Computed values

crystal; symmetry; case; theory; remark; result
unsupported 8-cation-layer (011) slab cleaved from ferroelectric o-ZrO2 (Pca21); -; polar axis c, with 2 × (F⁻ added on the positive face and O replaced by F on the negative face) per 38 Å² cell; one-shot HSE06 on r²SCAN+rVV10 orbitals and geometries; "not checked against measurements; it may have no barrier to the lower form; only metastable; the k-mesh can miss a band edge"; "electron affinity (from the bulk band edge, polarization's positive face) 1.44 eV; electron affinity (from the bulk band edge, polarization's negative face) 1.13 eV"
Mo(110), with half a layer of O in threefold hollows (2×1); -; "Cl atom (bonded to 3 Mo of the surface; one of 2 alike) of reacted Cl2 (split into 2 × Cl (on Mo)), coverage 0.89 per nm²"; PBEsol ΔSCF on r²SCAN+rVV10 geometries; other products may be lower; core-level Cl 2p3/2 binding energy (from the Fermi level, calibrated to one measured line) 199.04 eV
gas-phase oxidative addition Ru(Me-amd)2(CO) + NH3 → RuH(Me-amd)2(NH2)(CO); -; Me-amd: N,N'-dimethylacetamidinate; ωB97X-D3(BJ); a species has a lower, rearranged form; Hirshfeld charge on the Ru in the product 0.51 e
MoN(PF3)* → Mo(PF3)* + N* on the Mo/N-terminated β-Mo2N(001) surface; -; -; harmonic transition-state theory on r²SCAN+rVV10//rev-vdW-DF2; the same calculation in rev-vdW-DF2 missed its lab check on barriers; "log10 of the forward rate constant in s⁻¹ (200 °C) 3.7; log10 of the forward rate constant in s⁻¹ (300 °C) 5.2; log10 of the forward rate constant in s⁻¹ (400 °C) 6.3; log10 of the backward rate constant in s⁻¹ (300 °C, per site at unit coverages) 9.0"
gas-phase reaction AlH2(MeCp) → AlH3 + cyclo[C(CH2)CHCHCHCH]; -; -; RPBE//PBE0-D3(BJ); the same calculation in ωB97M-V missed its lab check; reaction enthalpy at 298 K 163.2 kJ/mol
layered hexagonal (held flat) Al0.67Sc0.33N with Ga on 25% of the cation sites; -; stress-free, one quasi-random Al20Sc16Ga12N48 cell; r2SCAN; -; "lattice constant a 3.442 Å; lattice constant c 4.389 Å"
gaseous TiF3(NMe2); -; name: (dimethylamido)trifluorotitanium; binary-encounter-Bethe (BEB) theory on Hartree-Fock orbitals with an ωB97M-V threshold; "not checked against measurements; Hartree-Fock's electronic state may differ from DFT's"; "total electron-impact ionization cross section at 10 eV 0.0675 Å²; total electron-impact ionization cross section at 12 eV 0.321 Å²; total electron-impact ionization cross section at 15 eV 0.734 Å²; total electron-impact ionization cross section at 20 eV 2.45 Å²; total electron-impact ionization cross section at 30 eV 6.40 Å²; total electron-impact ionization cross section at 50 eV 10.4 Å²"
Rh self-diffusion along the coincidence interface of Rh(111) with Si-terminated 3C-SiC(111); -; matched at 4:3 surface cells, rotated by 30°, SiC strained by 0.7% and 0.7%; r2SCAN; "this method missed its lab check; an idealized interface; metastable, as the host can rebuild around the defect; may depend on the cell's width"; formation energy of the Rh self-interstitial 3.14 eV
wurtzite GaN; P63mc; K on Ga's site, net spin 1 μB at charge -1 and 0 μB at charge -2; HISS; such values missed their lab check; "relaxation energy (charge -1, from the geometry of charge -2) 0.75 eV; Huang Rhys factor (charge -1, from the geometry of charge -2) 20; effective phonon energy (charge -1, along the -1/-2 configuration coordinate) 32 meV; relaxation energy (charge -2, from the geometry of charge -1) 0.79 eV; Huang Rhys factor (charge -2, from the geometry of charge -1) 20; effective phonon energy (charge -2, along the -1/-2 configuration coordinate) 35 meV"
Au; Fm-3m, cubic; free-standing (110) nanofilm (thickness 0.44 nm), 3 atomic layers, 300 K, current along [001]; PBEsol on rescaled r²SCAN geometries; not checked against measurements; "ballistic conductance per width 5.07 G₀/nm; ballistic conductance per cross-sectional area 0.907 ×10¹⁵ S/m²; ratio to the bulk's ballistic conductance per area 1.03; ratio to the bulk's conductivity (at the same constant relaxation time) 0.835"
interstitial H near the interface of amorphous Al2O3 on amorphous InGa3Zn2O8; -; 1.4 Å into the amorphous InGa3Zn2O8 from interface 2, bonded to 1 O at charge +1, bonded to 2 Ga at charge -1; r2SCAN; "one site in one model; the same calculation in HSE06 missed its lab check"; effective correlation energy U (charge 0) -3.19 eV
amorphous In-Zn oxide (In:Zn = 1:1); -; "Zn atom (bonded to 4 O; 3.69 Å from the defect) at an O vacancy holding one H (charge -1; as H on metal; the missing O was bonded to 2 In and 1 Zn; nearest metals In at 1.6 Å, In at 1.8 Å, Zn at 2.3 Å, In at 3.2 Å and In at 3.3 Å)"; HSE06 on r²SCAN geometries; "such values missed their lab check; a learned potential made the glass; the structure isn't a minimum in HSE06; it may ionize in a larger cell; metals trap two of the electrons, and in HSE06 such forms are almost never as stable as charge +1"; quadrupole coupling C_Q of ⁶⁷Zn -21.0 MHz